Simulation summary

compound & symmetry & method & computed E_gap [eV] \\
\hline
hexagonal KLiBeF4 & P63 & evGW0 & 12.73 \\